1. indium tin carbide (In₂SnC) [P6₃/mmc, no. 194]: DFT-HSE06 formation energy from the elements 0.68 eV atom⁻¹
2. intermetallic Sc₃CoIn [P6₃/mmc, no. 194]: DFT-PBEsol formation energy from the elements -0.35 eV atom⁻¹
3. Ga5AlN2Sb4 [P3m1]: DFT-r2SCAN formation energy from the elements 0.10 eV atom⁻¹
4. tantalum titanium carbide (Ta₄TiC₅) [R3̄m, no. 166]: DFT-PBEsol formation energy from the elements -0.76 eV atom⁻¹
5. intermetallic Ti₄Mn₃Fe [I4/mmm, no. 139], ordered I4/mmm structure with 42% unlike-atom pairs: MACE-MPA-0 (machine-learned potential) formation energy from the elements -0.34 eV atom⁻¹
6. Zn₃CdGeO₆ [R3m, no. 160]: SevenNet-l3i5 (machine-learned potential) formation energy from the elements -1.22 eV atom⁻¹
7. stannite Cu2ZnGeSe4 [I-42m]: MS1 (remark: doubtful: it includes the strain energy of another functional's geometry) formation energy from the elements -0.32 eV atom⁻¹
8. Ge₃Bi₂Te₆ [R3̄m, no. 166]: r2SCAN+rVV10 formation energy from the elements -0.13 eV atom⁻¹; vs experiment: formation enthalpy -234 kJ/mol
9. BaNi2Ga5 [Immm]: DFT-HSE06 formation energy from the elements -0.47 eV atom⁻¹
10. BaAl2TiO6 [R-3]: vdW-DF2 formation energy from the elements -3.32 eV atom⁻¹
11. Ni₃GeTe₂ [P6₃/mmc, no. 194]: BEEF-vdW formation energy from the elements -0.24 eV atom⁻¹
12. Nb2Co2In [P4/mbm]: MACE-MPA-0 (machine-learned potential) formation energy from the elements -0.14 eV atom⁻¹